Computed values

- orthorhombic LaMn6Ge6 [Immm]: r2SCAN n(Ge 4s) per atom summed over filled states 1.5, band center ε_4s − EF of occupied Ge states -8.93 eV, n(Ge 4p) per atom summed over filled states 3.0, band center ε_4p − EF of occupied Ge states -3.36 eV
- YRuRh2Ga4 [R-3m]: r2SCAN n(Ga 4s) per atom summed over filled states 1.0, band center ε_4s − EF of occupied Ga states -7.12 eV, n(Ga 4p) per atom summed over filled states 2.0, band center ε_4p − EF of occupied Ga states -3.60 eV